First-principles data

According to DFT (r2SCAN), FeCa2B10 in Pbam, No. 55 has a volume of 10 Å^3/atom.